amorphous SiO$_{2}$ surface at a coverage of 4.1 OH per nm², O atom (in a molecule with no bond to the surface; bonded to 2 H; accepting an H bond from O, donating an H bond to O) of intact adsorbed H2O, coverage 0.69 × 10¹⁴ cm⁻²; PBEsol ΔSCF on r²SCAN+rVV10 geometries (remark: its lab check passed, but had no case like this; one small patch, and a learned potential made the glass; the surface is metastable, as it has a lower form); O 1s XPS peak position on a binding-energy scale zeroed at the adsorbate-free surface's vacuum level and calibrated with one measured line: 539.09 eV; O 1s chemical shift referenced to the substrate's own O 1s line: 0.93 eV